[r2SCAN+rVV10] a free-standing (011) film of 8 cation layers cut from polar orthorhombic (Pca21) HfO2, polar axis c, with 3 H2O taken up on each face and 1 × (H⁺ taken off on the positive face and H⁺ added on the negative face) per 37 Å² cell (remark: not checked against measurements): average cation Bader charge in cation layer 7 (counted from the positive polar surface) = 2.67 e, average cation Bader charge in cation layer 8 (counted from the positive polar surface) = 2.65 e
[r2SCAN+rVV10] free-standing (111) slab of monoclinic (P21/c) Hf0.5Zr0.5O2 with 8 cation layers, Hf and Zr in alternate planes, with 4 × (O replaced by 2 F) on each face per 49 Å² cell (remark: not checked against measurements): mean cation Bader charge Q_B in cation layer 7 from the higher-vacuum-level side = 2.67 e, mean cation Bader charge Q_B in cation layer 8 from the higher-vacuum-level side = 2.75 e